Calculated properties

Within DFT-PBEsol, Zr$_2$PtNi(010) surface (space group No. 38) (film 10.1 angstroms in thickness) is found to have an average nearest-neighbor distance of 2.642 Å, a distance between the top and bottom atomic planes of the slab of 8.408 Å and a shortest interatomic distance of 2.574 Å. Within DFT-PBE, YNi$_2$Ge$_2$(100) surface (space group No. 139) (film 4.1 angstroms in thickness) is found to have an average nearest-neighbor distance of 2.397 Å, a distance between the top and bottom atomic planes of the slab of 2.730 Å and a shortest interatomic distance of 2.327 Å.